Computed values

CrLi2F6 [P42/mnm, No. 136] was studied in PBEsol, where its largest atomic spin magnetic moment equals 1.917 μB. Within r2SCAN, Fe9Mn3O16 [Pmm2, No. 25] is found to have a largest atomic spin magnetic moment of 4.410 μB.